[DLPNO-CCSD(T)/CBS//B3LYP-D4 plus ωB97M-V/SMD solvation] oxidation of the Si–Si bond in the silicon cluster model Si(SiH3)2F-SiH3 by HO2⁻ in aqueous solution, multistep oxidation in 1 M etchant with 3 extra explicit solvent waters (remark: this method missed its lab check; the change with temperature is unreliable; rough, as its top isn't a saddle): log₁₀(k_TST/s⁻¹) per bond (80 °C, [etchant] = 1 M) = 6.8
[GGA-PBEsol] 6-atom In nanocluster on the Si(100)-(2×1) surface whose dimer atoms are each terminated by one H, most favorable adsorption geometry found, cluster unreacted with the surface (remark: the same calculation in r2SCAN+rVV10 missed its lab check; a larger cell may hold a lower, longer shape; rests on an intact structure that is metastable against reacting with the surface; a cluster came too near its periodic image; the flat form isn't level): E_b = [n E_adatom/slab − E_cluster/slab − (n − 1) E_slab]/n = 0.47 eV, ΔE for detaching one adatom to infinite separation on the surface = 1.16 eV, binding energy per atom relative to free atoms (positive = bound) = 1.92 eV, ΔE of fission into supported clusters of size 4 and 2 = 1.44 eV, ΔE of fission into supported clusters of size 3 and 3 = 1.46 eV
[transition-state theory on r2SCAN+rVV10] clean silicon (001) surface with a 2×1 reconstruction, reaction Sb (adatom) + Si (top layer) → Sb (top layer) + Si (adatom) (an adatom's exchange into the top layer), surface cell area 2.36 nm² (remark: not checked against measurements; a bare dimer is flat rather than buckled in some state; its electronic state is in doubt; other bonds change too): log10[k(400 °C)/s⁻¹] = 0.2, log10[k(600 °C)/s⁻¹] = 3.2, log10[k(800 °C)/s⁻¹] = 5.1, log10[k(1000 °C)/s⁻¹] = 6.4
[harmonic transition-state theory on RPBE//rev-vdW-DF2] loss of one H atom from adsorbed CH3OH to the Rh(111) surface, leaving CH3O* and H*, at a CO precoverage of 6.0 per nm², 1.01 nm² surface supercell: log10 of the rate constant of the forward reaction in s⁻¹ at 200 °C = 3.2, log10 of the rate constant of the forward reaction in s⁻¹ at 300 °C = 5.0, log10 of the rate constant of the forward reaction in s⁻¹ at 400 °C = 6.3, 300 °C reverse rate constant per site at unit coverages, log10(k/s⁻¹) = 5.7